{"formula": "siloxane-terminated α-quartz SiO2(0001), bare", "case": "etch step (*O)2SiF2 + HF(g) + NH3(g) → (*O)SiF3 + *OH + NH3(g) (HF breaking the Si-O back bond, with NH3 as the proton's relay; once the site has reacted with 2 HF), 1.44 nm² surface cell", "xc": "HSE06-D3(BJ)//r²SCAN+rVV10", "remark": "one edge is a state of the slab's back", "theoretical thin-slab bandgap (before the etch step, surface states included) [eV]": 7.52, "highest occupied level of the slab relative to the vacuum level before reaction [eV]": -9.76, "pre-reaction lowest unoccupied energy level of the slab with respect to vacuum [eV]": -2.25, "theoretical gap between the highest occupied and lowest unoccupied levels of the thin slab, surface states included, after the step and loss of any gaseous product [eV]": 7.45, "highest occupied energy level of the slab relative to vacuum after the reaction step and removal of any gaseous product [eV]": -9.58, "slab LUMO energy vs. vacuum after reaction, with any gas-phase product removed [eV]": -2.13}
{"formula": "a-Si3N4 surface at coverages of 4.3 nm⁻² for NH2 and 4.3 nm⁻² for NH", "case": "etch step (*N)3Si(OH) + H2O(g) + H2O(g) → (*N)2Si(OH)2 + *NH + H2O(g) (H2O breaking the Si-N back bond, with a second H2O as the proton's relay), at the Si atom initially bonded to one O (1.65 Å) and three N (1.73, 1.78, 1.79 Å), 1.78 Å bond cleaved, 1.16 nm² surface cell", "xc": "r²SCAN+rVV10", "remark": "one patch of a glass that a learned potential made; one site of one small amorphous model; the surface is metastable, as it has a lower form", "theoretical thin-slab bandgap (before the etch step, surface states included) [eV]": 3.79, "theoretical E_gap (thin slab, incl. surface states, TS) [eV]": 3.70}
{"formula": "chlorine-passivated Si(100)-2×1 surface with one chlorine atom on each dimer atom", "case": "etch step (*Si)2(*SiCl)SnCl + Cl2(g) → (*Si)2SnCl2 + *SiCl2 (Cl2 breaking the Sn-Si dimer bond; Sn in place of the reacting Si atom), 1.18 nm² surface cell", "xc": "HSE06-D3(BJ)//r²SCAN+rVV10", "remark": "its k-points omit Γ, so the gap may be too wide", "theoretical thin-slab bandgap (before the etch step, surface states included) [eV]": 1.92, "highest occupied level of the slab relative to the vacuum level before reaction [eV]": -6.58, "pre-reaction lowest unoccupied energy level of the slab with respect to vacuum [eV]": -4.66}
{"formula": "hydrogen-terminated germanium (111) with one Ge-H bond per top-layer atom", "case": "etch step (*Ge)SiH2(OH) + HCl(g) → *GeH + SiH2Cl(OH)(g) (HCl breaking the last Si-Ge back bond), 1.25 nm² surface cell", "xc": "r²SCAN+rVV10", "remark": "its k-points omit Γ, so the gap may be too wide", "theoretical thin-slab bandgap (before the etch step, surface states included) [eV]": 1.48, "theoretical E_gap (thin slab, incl. surface states, TS) [eV]": 1.49, "theoretical gap between the highest occupied and lowest unoccupied levels of the thin slab, surface states included, after the step and loss of any gaseous product [eV]": 1.49}